Computed values

an O vacancy in amorphous In-Ga-Sn oxide (In:Ga:Sn = 4:1:1) (mean over 4 sites with 3 In + 1 Sn around the O site) was studied in DFT-HSE06 (remark: a learned potential made the glass; not checked against measurements), where its minimum single-hop barrier for vacancy migration, q = +2 equals 0.53 eV. chlorine interstitial (Cl_i) in a-In-Ga-Zn-O with In:Ga:Zn = 1:1:4 (site mean) was studied in HSE06 (relaxed in HSE06) (remark: a learned potential made the glass; not checked against measurements; a lower hop is often missed; one hop doesn't show how mobile it is), where its smallest single-hop migration energy barrier for Cl at charge -1 equals 1.54 eV. Within DFT-HSE06, interstitial O in amorphous Ga-Zn oxide (Ga:Zn = 1:1) (mean over 4 sites with 1 Ga + 3 Zn around the defect's anion) (remark: a learned potential made the glass; not checked against measurements; a lower hop is often missed) is found to have a lowest single-hop barrier (charge -2, the spare oxide ion moves on) of 0.70 eV. Within HISS, interstitial F in amorphous In-Ga oxide (In:Ga = 3:1) (mean over sites) (remark: a learned potential made the glass; not checked against measurements; a lower hop is often missed; one hop doesn't show how mobile it is) is found to have a smallest single-hop migration energy barrier for F at charge -1 of 0.99 eV. Within DFT-HSE06, fluorine interstitial defect in a-In-Zn-O, In/Zn = 2/1 (mean over 3 sites with 2 In + 1 Zn around the defect's anion) (remark: a learned potential made the glass; not checked against measurements; a lower hop is often missed; one hop doesn't show how mobile it is) is found to have a smallest single-hop migration energy barrier for F at charge -1 of 1.07 eV. oxygen interstitial (O_i) in a-In-Ga-Zn-O with In:Ga:Zn = 1:1:2 (site mean) was studied in HISS (remark: a learned potential made the glass; not checked against measurements; it may sooner change its charge at most sites; a lower hop is often missed), where its lowest single-hop barrier (charge 0, the O-O bond passes to another pair of O) equals 1.80 eV. oxygen vacancy in amorphous In–W–Zn–O (In:W:Zn = 3:1:2) (O coordination 2 In + 2 Zn, mean of 3 sites) was studied in DFT-HSE06 (remark: a learned potential made the glass; not checked against measurements), where its minimum single-hop barrier for vacancy migration, q = +2 equals 0.96 eV. the F-for-O substitution in amorphous In-Zn oxide with 1 In to every 3 Zn (site mean) was studied in DD-PBE0 (remark: a learned potential made the glass; not checked against measurements; a lower hop is often missed; one hop doesn't show how mobile it is), where its smallest single-hop migration energy barrier for F at charge +1 equals 1.62 eV. Within HSE06 (relaxed in HSE06), an extra H atom placed interstitially in amorphous In-Ga-Sn-Zn oxide with In:Ga:Sn:Zn = 2:1:1:2 (site mean) (remark: a learned potential made the glass; not checked against measurements; in r2SCAN it would probably ionise first at some sites) is found to have a ΔE‡ of the lowest-barrier H hop among metals, defect charge -1 of 0.98 eV.